Computed values

With scalar-relativistic r²SCAN, we obtain for an isolated P⁰–Bi⁰ atom pair (zero of energy at infinitely separated atoms, lowest electronic state obtained) (remark: not checked against measurements) a pair potential V(r) at r = 0.7 Å of 629.6 eV, a pair potential V(r) at r = 0.8 Å of 385.3 eV and a pair potential V(r) at r = 0.9 Å of 240.8 eV. With scalar-relativistic MP2, we obtain for an isolated Li⁰–Ni⁰ atom pair (zero of energy at infinitely separated atoms, lowest electronic state obtained) (remark: not checked against measurements; less sure, as one determinant describes the pair poorly; far from CCSD(T), as second order isn't enough) a pair potential V(r) at r = 1.3 Å of 0.799 eV. Calculations on an isolated H⁰–He⁰ atom pair (zero of energy at infinitely separated atoms, lowest electronic state obtained) with scalar-relativistic MP2 (remark: not checked against measurements) yield a pair potential V(r) at r = 0.05 Å of 468.7 eV, a pair potential V(r) at r = 0.07 Å of 306.8 eV, a pair potential V(r) at r = 0.1 Å of 188.0 eV, a pair potential V(r) at r = 0.125 Å of 134.5 eV, a pair potential V(r) at r = 0.15 Å of 100.2 eV and a pair potential V(r) at r = 0.2 Å of 60.34 eV. With scalar-relativistic CCSD(T), we obtain for an isolated O⁰–Ga⁰ atom pair (zero of energy at infinitely separated atoms, lowest electronic state obtained) (remark: not checked against measurements) a pair potential V(r) at r = 1 Å of 31.51 eV, a pair potential V(r) at r = 1.1 Å of 16.09 eV, a pair potential V(r) at r = 1.2 Å of 6.719 eV, a pair potential V(r) at r = 1.3 Å of 1.239 eV, a pair potential V(r) at r = 1.4 Å of -1.807 eV and a pair potential V(r) at r = 1.5 Å of -3.331 eV. Calculations on an isolated Si⁰–Ga⁰ atom pair (zero of energy at infinitely separated atoms, lowest electronic state obtained) with scalar-relativistic MP2 (remark: not checked against measurements) yield a pair potential V(r) at r = 1.2 Å of 28.01 eV, a pair potential V(r) at r = 1.3 Å of 18.50 eV, a pair potential V(r) at r = 1.4 Å of 11.77 eV, a pair potential V(r) at r = 1.5 Å of 7.121 eV, a pair potential V(r) at r = 1.6 Å of 3.909 eV and a pair potential V(r) at r = 1.8 Å of 0.294 eV. Calculations on an isolated pair of neutral Ar and Pt atoms (lowest electronic state found, relative to the separate atoms) with scalar-relativistic CCSD(T) (remark: not checked against measurements; lacks spin-orbit coupling, which matters here) yield a pair potential V(r) at r = 1 Å of 142.2 eV, a pair potential V(r) at r = 1.1 Å of 89.78 eV, a pair potential V(r) at r = 1.2 Å of 57.37 eV, a pair potential V(r) at r = 1.3 Å of 36.67 eV, a pair potential V(r) at r = 1.4 Å of 23.21 eV and a pair potential V(r) at r = 1.5 Å of 14.41 eV. With scalar-relativistic r²SCAN, we obtain for an isolated Ba⁰–Ir⁰ atom pair (zero of energy at infinitely separated atoms, lowest electronic state obtained) (remark: not checked against measurements) a pair potential V(r) at r = 0.4 Å of 8978.5 eV, a pair potential V(r) at r = 0.45 Å of 6258.2 eV, a pair potential V(r) at r = 0.5 Å of 4516.1 eV, a pair potential V(r) at r = 0.6 Å of 2501.3 eV, a pair potential V(r) at r = 0.7 Å of 1436.8 eV and a pair potential V(r) at r = 0.8 Å of 858.8 eV. Calculations on an isolated Ga⁰–Sr⁰ atom pair (zero of energy at infinitely separated atoms, lowest electronic state obtained) with scalar-relativistic Hartree-Fock (remark: not checked against measurements) yield a pair potential V(r) at r = 0.25 Å of 11911.7 eV, a pair potential V(r) at r = 0.3 Å of 7647.6 eV, a pair potential V(r) at r = 0.35 Å of 5129.9 eV, a pair potential V(r) at r = 0.4 Å of 3591.8 eV, a pair potential V(r) at r = 0.45 Å of 2558.5 eV and a pair potential V(r) at r = 0.5 Å of 1874.4 eV. With scalar-relativistic CCSD(T), we obtain for an isolated pair of neutral Y and Rh atoms (lowest electronic state found, relative to the separate atoms) (remark: not checked against measurements) a pair potential V(r) at r = 0.3 Å of 10495.1 eV, a pair potential V(r) at r = 0.45 Å of 3552.4 eV, a pair potential V(r) at r = 0.5 Å of 2557.4 eV, a pair potential V(r) at r = 0.7 Å of 863.4 eV, a pair potential V(r) at r = 0.8 Å of 520.2 eV and a pair potential V(r) at r = 0.9 Å of 308.7 eV. Calculations on an isolated C⁰–Y⁰ atom pair (zero of energy at infinitely separated atoms, lowest electronic state obtained) with scalar-relativistic CCSD(T) (remark: not checked against measurements) yield a pair potential V(r) at r = 0.9 Å of 65.21 eV, a pair potential V(r) at r = 1 Å of 38.33 eV, a pair potential V(r) at r = 1.1 Å of 22.54 eV, a pair potential V(r) at r = 1.2 Å of 12.18 eV, a pair potential V(r) at r = 1.3 Å of 6.154 eV and a pair potential V(r) at r = 1.4 Å of 2.407 eV. With scalar-relativistic CCSD(T), we obtain for an isolated P⁰–Xe⁰ atom pair (zero of energy at infinitely separated atoms, lowest electronic state obtained) (remark: not checked against measurements) a pair potential V(r) at r = 3 Å of 0.446 eV, a pair potential V(r) at r = 3.25 Å of 0.198 eV, a pair potential V(r) at r = 3.5 Å of 0.077 eV and a pair potential V(r) at r = 3.75 Å of 0.021 eV. Calculations on an isolated pair of neutral H and Y atoms (lowest electronic state found, relative to the separate atoms) with scalar-relativistic LDA (remark: not checked against measurements) yield a pair potential V(r) at r = 1.2 Å of 1.982 eV, a pair potential V(r) at r = 1.3 Å of 0.111 eV, a pair potential V(r) at r = 1.4 Å of -1.181 eV and a pair potential V(r) at r = 1.5 Å of -2.056 eV. Calculations on an isolated V⁰–W⁰ atom pair (zero of energy at infinitely separated atoms, lowest electronic state obtained) with scalar-relativistic LDA (remark: not checked against measurements; lacks spin-orbit coupling, which matters here) yield a pair potential V(r) at r = 1 Å of 116.8 eV, a pair potential V(r) at r = 1.1 Å of 65.87 eV, a pair potential V(r) at r = 1.2 Å of 35.23 eV, a pair potential V(r) at r = 1.3 Å of 16.75 eV, a pair potential V(r) at r = 1.4 Å of 5.877 eV and a pair potential V(r) at r = 1.5 Å of -0.184 eV. Calculations on an isolated W⁰–Hg⁰ atom pair (zero of energy at infinitely separated atoms, lowest electronic state obtained) with scalar-relativistic CCSD(T) (remark: not checked against measurements; lacks spin-orbit coupling, which matters here) yield a pair potential V(r) at r = 2.2 Å of 1.805 eV, a pair potential V(r) at r = 2.4 Å of 0.372 eV, a pair potential V(r) at r = 2.6 Å of -0.186 eV and a pair potential V(r) at r = 2.8 Å of -0.348 eV. With scalar-relativistic LDA, we obtain for an isolated pair of neutral Mn and Ru atoms (lowest electronic state found, relative to the separate atoms) (remark: not checked against measurements) a pair potential V(r) at r = 0.25 Å of 11140.9 eV, a pair potential V(r) at r = 0.3 Å of 7216.6 eV, a pair potential V(r) at r = 0.35 Å of 4827.7 eV, a pair potential V(r) at r = 0.4 Å of 3362.9 eV, a pair potential V(r) at r = 0.45 Å of 2402.6 eV and a pair potential V(r) at r = 0.5 Å of 1759.0 eV. Calculations on an isolated Sr⁰–W⁰ atom pair (zero of energy at infinitely separated atoms, lowest electronic state obtained) with scalar-relativistic Hartree-Fock (remark: not checked against measurements) yield a pair potential V(r) at r = 0.8 Å of 592.1 eV, a pair potential V(r) at r = 0.9 Å of 369.4 eV and a pair potential V(r) at r = 1 Å of 235.4 eV. Calculations on an isolated Cu⁰–Cd⁰ atom pair (zero of energy at infinitely separated atoms, lowest electronic state obtained) with scalar-relativistic LDA (remark: not checked against measurements) yield a pair potential V(r) at r = 1.3 Å of 38.62 eV, a pair potential V(r) at r = 1.4 Å of 24.02 eV, a pair potential V(r) at r = 1.5 Å of 14.74 eV, a pair potential V(r) at r = 1.6 Å of 8.804 eV, a pair potential V(r) at r = 1.8 Å of 2.559 eV and a pair potential V(r) at r = 2 Å of 0.058 eV. Calculations on an isolated Cd⁰–Hg⁰ atom pair (zero of energy at infinitely separated atoms, lowest electronic state obtained) with scalar-relativistic CCSD(T) (remark: not checked against measurements) yield a pair potential V(r) at r = 1.5 Å of 41.63 eV, a pair potential V(r) at r = 1.6 Å of 27.51 eV, a pair potential V(r) at r = 1.8 Å of 12.10 eV, a pair potential V(r) at r = 2 Å of 5.373 eV, a pair potential V(r) at r = 2.2 Å of 2.406 eV and a pair potential V(r) at r = 2.4 Å of 1.084 eV. Calculations on an isolated Ag⁰–Ta⁰ atom pair (zero of energy at infinitely separated atoms, lowest electronic state obtained) with scalar-relativistic CCSD(T) (remark: not checked against measurements; lacks spin-orbit coupling, which matters here) yield a pair potential V(r) at r = 1.1 Å of 151.4 eV, a pair potential V(r) at r = 1.2 Å of 95.96 eV, a pair potential V(r) at r = 1.3 Å of 61.17 eV, a pair potential V(r) at r = 1.4 Å of 39.15 eV, a pair potential V(r) at r = 1.5 Å of 25.11 eV and a pair potential V(r) at r = 1.6 Å of 16.11 eV. With scalar-relativistic ωB97M-V, we obtain for an isolated In⁰–Ir⁰ atom pair (zero of energy at infinitely separated atoms, lowest electronic state obtained) (remark: not checked against measurements; lacks spin-orbit coupling, which matters here) a pair potential V(r) at r = 1.1 Å of 187.9 eV, a pair potential V(r) at r = 1.2 Å of 121.4 eV, a pair potential V(r) at r = 1.3 Å of 78.50 eV, a pair potential V(r) at r = 1.4 Å of 50.63 eV, a pair potential V(r) at r = 1.5 Å of 32.43 eV and a pair potential V(r) at r = 1.6 Å of 20.41 eV. With scalar-relativistic r²SCAN, we obtain for an isolated As⁰–Nb⁰ atom pair (zero of energy at infinitely separated atoms, lowest electronic state obtained) (remark: not checked against measurements) a pair potential V(r) at r = 0.3 Å of 8570.8 eV, a pair potential V(r) at r = 0.35 Å of 5768.5 eV, a pair potential V(r) at r = 0.4 Å of 3990.4 eV, a pair potential V(r) at r = 0.45 Å of 2872.6 eV, a pair potential V(r) at r = 0.5 Å of 2123.2 eV and a pair potential V(r) at r = 0.6 Å of 1122.8 eV. Calculations on an isolated Ne⁰–Cl⁰ atom pair (zero of energy at infinitely separated atoms, lowest electronic state obtained) with scalar-relativistic Hartree-Fock (remark: not checked against measurements) yield a pair potential V(r) at r = 0.4 Å of 821.7 eV, a pair potential V(r) at r = 0.45 Å of 627.0 eV, a pair potential V(r) at r = 0.5 Å of 483.0 eV, a pair potential V(r) at r = 0.6 Å of 272.4 eV, a pair potential V(r) at r = 0.7 Å of 155.6 eV and a pair potential V(r) at r = 0.8 Å of 92.60 eV. Calculations on an isolated Al⁰–Ba⁰ atom pair (zero of energy at infinitely separated atoms, lowest electronic state obtained) with scalar-relativistic LDA (remark: not checked against measurements) yield a pair potential V(r) at r = 2 Å of 3.395 eV, a pair potential V(r) at r = 2.2 Å of 1.223 eV, a pair potential V(r) at r = 2.4 Å of 0.010 eV and a pair potential V(r) at r = 2.6 Å of -0.778 eV. Calculations on an isolated Ne⁰–Ge⁰ atom pair (zero of energy at infinitely separated atoms, lowest electronic state obtained) with scalar-relativistic CCSD(T) (remark: not checked against measurements; less sure, as one determinant describes the pair poorly) yield a pair potential V(r) at r = 0.7 Å of 230.0 eV.